Simulation summary

[r²SCAN+rVV10] NaBi2VO6 (sodium bismuth vanadium oxide) in Cc, #9: calculated E_g = 3.0 eV